Calculated properties

α-cristobalite SiO2(101) with 4.9 single silanols per nm², band of the bend of OH bonded to Si (mixed with the Si-O stretch of OH bonded to Si; one mode per cell) at the reacting site after the step O-HfCl3* + H2S → O-HfCl2(SH)* + HCl (earlier: HfCl4 binds at O-H and loses Cl as HCl), 1.6 nm² cell; r2SCAN+rVV10 (remark: such values missed their lab check in r2SCAN+rVV10; the product may have lower forms); harmonic vibrational wavenumber ν̃ 1015 cm^-1